Calculated properties

* tetragonal Mg₂GeSe₄ (I4̄2m): PET-OMat-S (machine-learned potential) atomic volume 28.4 A^3/atom
* Cr2Mn3Al (P4/mmm), at 20 GPa: r²SCAN atomic volume 10.5 A^3/atom